DFT results

Within SevenNet-0 (machine-learned potential), TiGeSi2N4O2 (P1) (remark: doubtful: the cell and its end members may not have kept one structure) is found to have a GeSiN2O–TiSiN2O mixing energy (Cm endmembers as reference) of 16.84 meV atom⁻¹.